Calculated properties

Within DFT (r2SCAN), N diffusion along the Rh(111)/O-terminated α-quartz SiO₂(0001) coincidence interface (13:4 surface unit cells, twist angle 13.9°, in-plane strain in SiO₂ of -1.5% and -1.5%) (remark: this method missed its lab check; an idealized interface; some host atoms leave their sites in the lowest form) is found to have an Arrhenius activation energy for diffusion along [-101], including any point-defect formation term of 1.03 eV, an Arrhenius activation energy for diffusion along [1-21], including any point-defect formation term of 1.03 eV, a minimum activation energy over directions, referenced to bulk diffusion of -0.21 eV and an activation energy of the triple product sδD_gb minus that of bulk diffusion (easiest direction) of -1.31 eV.
The reaction Y* + 3 F* + HNMe2(g) → Y vacancy + YF2(NMe2)(g) + HF(g) at a top Y atom (originally bonded to 3 O and 3 F) on Y₂O₃(111) (bixbyite, Ia-3, fluorinated surface, 3.1 F/nm²) (1.94 nm² surface cell) was studied in ωB97M-V//r²SCAN+rVV10 (remark: r2SCAN+rVV10 missed its lab check on which materials etch), where its overall reaction energy per removed atom equals 10.42 eV.
A Be_Al center in Al₄AsSb₃ (P-43m, no. 215) (alloy with an ordered atomic arrangement) was studied in r²SCAN+rVV10 with HSE06 band edges (remark: this method missed its lab check), where its max. stable charge state q equals 0.00 e and its minimum stable charge state equals -1 e.
The (Ga_Al + Be_Al) complex in 2H-AlN (in the q = -1 charge state) was studied in DFT (r2SCAN), where its Q_N (Bader, single atom at r = 1.1 Å from the defect centre) equals -2.19 e, its Q_N (Bader, single atom at r = 2.1 Å from the defect centre) equals -2.21 e, its mean Bader charge on 2 N atoms at 2.4 Å from the defect centre equals -2.41 e, its mean Bader charge on 2 Al atoms at 2.6 Å from the defect centre equals 2.41 e, its mean Bader charge on 2 Al atoms at 2.7 Å from the defect centre equals 2.41 e and its mean Bader charge on 2 N atoms at 3.1 Å from the defect centre equals -2.22 e.
the reaction Ru(Cp)* + H* → Ru* + CpH* on Al/Ru-terminated RuAl(110) was studied in harmonic transition-state theory on r²SCAN+rVV10//rev-vdW-DF2 (remark: the same calculation in rev-vdW-DF2 missed its lab check on barriers; only an estimate, as no saddle converged; the slab's lower magnetic state isn't used), where its log10 of the forward rate constant in site⁻¹ s⁻¹ at 200 °C and unit coverages equals -14.2, its log10 of the forward rate constant in site⁻¹ s⁻¹ at 300 °C and unit coverages equals -9.6, its log10 of the forward rate constant in site⁻¹ s⁻¹ at 400 °C and unit coverages equals -6.4 and its log10 of the backward rate constant in site⁻¹ s⁻¹ at 300 °C and unit coverages equals 4.6.
Within r²SCAN+rVV10, the band of the C-H stretch of CH bonded to two C and two Ru (one mode per cell) at the reacting site after the step RuCp2 → C10H9Ru* + H* (RuCp2 dissociates at a C-H bond of a ring) on Ru(0001), with a quarter layer of O in hcp hollows (2×2) (1.0 nm² cell) (remark: such values missed their lab check in r2SCAN+rVV10; the product may have lower forms) is found to have a harmonic vibrational frequency of 3062 cm^-1, a ν_anh (Morse estimate) of 2923 cm^-1 and a vibrational wavenumber in the harmonic approximation with hydrogen exchanged for deuterium of 2262 cm^-1.
Within r²SCAN + T-matrix and Boltzmann transport, Re on C's site in 4H-SiC (P63mc) (4H polytype, quasi-cubic (k) C site, charge +1, 2 unpaired electrons, Re relaxed off the site, no free-carrier scattering, averaged over directions) (remark: this method missed its lab check on dopants that give free carriers; the defect's scattering is probably a little low; leaves out scattering by the defect's spin or reorientation; rough, as it's largely extrapolated to long waves) is found to have a phonon thermal conductivity at 300 K and a defect density of 1 × 10²¹ cm⁻³ of 30.7 W m⁻¹ K⁻¹.
Within r²SCAN+rVV10 on rev-vdW-DF2 geometries, an ordered monolayer of the alcohol C4H10O (R-OH → RO* + ½ H2, R = butyl) on pristine (111) facet of Al (packing density 4.84 molecules/nm², 1 per supercell) (remark: not checked against measurements) is found to have a bare-surface work function Φ0 of 4.20 eV.
Within binary-encounter-Bethe (BEB) theory on G0W0 levels//ωB97X-D3(BJ), gaseous SnCp (name: (cyclopentadienyl)tin) (remark: not checked against measurements) is found to have a Maxwellian electron-impact ionization rate coefficient at Te = 2 eV of 2.4e-15 m³/s, a Maxwellian electron-impact ionization rate coefficient at Te = 3 eV of 1e-14 m³/s, a Maxwellian electron-impact ionization rate coefficient at Te = 5 eV of 4.3e-14 m³/s and a Maxwellian electron-impact ionization rate coefficient at Te = 10 eV of 1.6e-13 m³/s.
the Rh(111)/w-Ga₀.₆₇Sc₀.₃₃N(0001)/Rh(111) capacitor in short circuit (8-cation-layer monodomain film, zigzag-chain ordering of the minority cation, abrupt interfaces, face-centered cubic rhodium strained to match) was studied in r²SCAN+rVV10 (remark: this method missed its lab check; includes any change in the interface's bonding), where its switching-induced shift of the electron injection barrier (P away from minus toward the electrode) equals -0.29 eV and its eff. screening length equals -0.011 Å.
A S_O center in monoclinic O₂Zr (P2₁/c, no. 14) (charge -1, spin 1/2, on the O site with 3 Zr at a mean 2.09 Å, about C1 symmetry, nucleus: Zr with 6 O at 2.15 to 2.29 Å and 1 S at 2.42 Å, with the most spin) was studied in r²SCAN on HSE06 geometries (remark: hardly checked against measurements for such a metal; much of the isotropic part may be the PAW potential's error; the isotropic part is numerically unsure by about 3 MHz; the orbital term is left out, and may be large; the isotropic part lacks core polarization; in a test radical the isotropic part was over 25% off the all-electron value), where its isotropic ⁹¹Zr HFCC equals 46.0 MHz.
Rh migration by the vacancy mechanism in NbN (P-6m2) (on N's site, paired with a vacancy of N) was studied in PBEsol on r²SCAN geometries (remark: the same calculation in r2SCAN missed its lab check; an upper bound), where its activation energy for diffusion with a frozen-in vacancy concentration equals 2.27 eV.
interstitial H near the SiO₂/GaN interfaces on both polar faces (1.2 Å from interface 1 on the GaN side, Ga-polar GaN(0001)/SiO₂, bound to 1 N in the +1 charge state and 1 Ga in the -1 state) was studied in hybrid DFT (HSE06) (remark: one site in one model; its depth differs with its charge), where its net spin moment, q = -1 equals 0.00 μB, its minimum bond length at the H atom (H–Ga bond), charge state -1 equals 1.536 Å and its IAO atomic charge of H for the defect in charge state -1 equals -0.08 e.
the gas-phase addition MoOCl4 + SiH3N(CH3)2 → Mo(N(CH3)2)(SiH3O)Cl4 was studied in transition-state theory with Eckart tunneling on PW6B95-D3(BJ)//ωB97X-D3(BJ) (remark: not checked against measurements; may be far slower at low pressure), where its log10(k∞/cm³ molecule⁻¹ s⁻¹) at 100 °C equals -25.0, its log10(k∞/cm³ molecule⁻¹ s⁻¹) at 200 °C equals -23.2, its log10(k∞/cm³ molecule⁻¹ s⁻¹) at 300 °C equals -21.9 and its log10(k∞/cm³ molecule⁻¹ s⁻¹) at 400 °C equals -21.0.
Within ωB97M-V//ωB97X-D3(BJ), the gas-phase protolysis InF3 + CH3SH → In(CH3S)F2 + HF is found to have an Eckart κ(T) for the highest transition state at T = 100 °C of 1, an Eckart κ(T) for the highest transition state at T = 200 °C of 1, an Eckart κ(T) for the highest transition state at T = 300 °C of 1 and an Eckart κ(T) for the highest transition state at T = 400 °C of 1.
regular Al–O bond, near-interface, Al₂O₃ on In₀.₅Ga₀.₅As(001) with As termination (1.7 Å into the amorphous Al2O3 from interface 1, the upper As-terminated (001) face of In0.5Ga0.5As against Al2O3, total charge 0, reaction: Al-O + H2 → Al-H + H-O) was studied in HISS (remark: one path at one site in one model; may include a change elsewhere in the stack; not checked against measurements), where its energy of the initial state with respect to the neutral site plus free H₂ equals 0.70 eV, its transition-state energy, ETS, with the bare neutral site and H₂ in the gas phase as the energy zero equals 1.82 eV and its final-state energy, EFS, with the bare neutral site and H₂ in the gas phase as the energy zero equals 0.00 eV.